- TiTaS3Se (space group P3m1): LDA cell volume per atom 18 Å³/atom
- triclinic Mg2Zn3CdSe4Te2 (space group No. 1): GGA-PBEsol cell volume per atom 26 Å³/atom
- monoclinic Pb7Sn3 (space group No. 12), +1% biaxial strain in the (001) plane: GGA-PBEsol cell volume per atom 29 Å³/atom
- orthorhombic InTiF5 (space group No. 44): GGA-PBEsol cell volume per atom 19 Å³/atom
- cubic NbRu2Cu (space group No. 225): r²SCAN cell volume per atom 14 Å³/atom
- rhombohedral ordered In0.75Al0.25P (space group No. 160): HSE cell volume per atom 24 Å³/atom
- Ge5Si3 (space group R3m), +1.2% uniaxial strain along [11-20]: HSEsol cell volume per atom 21 Å³/atom
- 4H-SnS2: rev-vdW-DF2 cell volume per atom 23 Å³/atom
- Sr3Ga2As4 (space group C2/c): PET-MAD-S 1.6 (machine-learned potential) cell volume per atom 27 Å³/atom
- Ga7AlP8 (space group R3m): PET-OMAD-S (machine-learned potential) cell volume per atom 20 Å³/atom
- tetragonal Cs2Sr2PBi (space group No. 99): mBEEF cell volume per atom 45 Å³/atom
- orthorhombic Al4GaN4As (space group No. 44): GGA-PBEsol cell volume per atom 13 Å³/atom